First-principles data

HSE run on triclinic CsPb2PdBr8 (space group P-1, triclinic) finished: calculated least direct gap = 1.49 eV
HSE run on hexagonal Cs3Fe2Cl9 (space group P63/mmc, hexagonal) finished: calculated least direct gap = 3.15 eV
HSE run on orthorhombic ordered Mg0.5Zn0.5F2 (space group Pnc2, orthorhombic) finished: calculated least direct gap = 7.34 eV, calculated band gap with spin-orbit coupling = 7.30 eV
HSE run on tetragonal HgCd(SeCN)4 (space group I-4, tetragonal) finished: calculated least direct gap = 3.48 eV, calculated band gap with spin-orbit coupling = 3.23 eV, calculated least direct gap with spin-orbit coupling = 3.46 eV
HSE run on Rb2LiU2S6 (space group C2/m) finished: calculated least direct gap = 0.57 eV
HSE run on monoclinic Ba2GeTe3 (space group C2/c, monoclinic) finished: calculated least direct gap = 2.39 eV, calculated band gap with spin-orbit coupling = 2.16 eV, calculated least direct gap with spin-orbit coupling = 2.20 eV
HSE run on orthorhombic SrIn2Se4 (space group Cccm, orthorhombic) finished: calculated least direct gap = 2.74 eV, calculated band gap with spin-orbit coupling = 2.61 eV
HSE run on monoclinic C6H18Cl2O6P2Pd (space group Cc, monoclinic) finished: calculated least direct gap = 4.57 eV, calculated band gap with spin-orbit coupling = 4.53 eV
HSE run on tetragonal LiPaN2 (space group I41/amd, tetragonal) finished: calculated least direct gap = 2.93 eV, calculated band gap with spin-orbit coupling = 2.44 eV, calculated least direct gap with spin-orbit coupling = 2.44 eV
HSE run on monoclinic RbCuInCl6 (space group C2, monoclinic) finished: calculated least direct gap = 3.14 eV
HSE run on tetragonal cesium borohydride (CsBH4) (space group P42/nmc, tetragonal) finished: calculated least direct gap = 6.93 eV, calculated band gap with spin-orbit coupling = 6.92 eV
HSE run on rhombohedral yttrium dichloride (YCl2) (space group R3m, rhombohedral) finished: calculated least direct gap = 1.78 eV
HSE run on orthorhombic BaCeAgSe2S (space group Cmcm, orthorhombic) finished: calculated least direct gap = 2.33 eV
HSE run on monoclinic TlCoTaS3 (space group P21/m, monoclinic) finished: calculated least direct gap = 0.88 eV
HSE run on monoclinic C6H4Br2O (space group P21/c, monoclinic) finished: calculated least direct gap = 4.76 eV, calculated band gap with spin-orbit coupling = 4.62 eV
HSE run on triclinic C4H9NO2S (space group P-1, triclinic) finished: calculated least direct gap = 5.77 eV, calculated band gap with spin-orbit coupling = 5.63 eV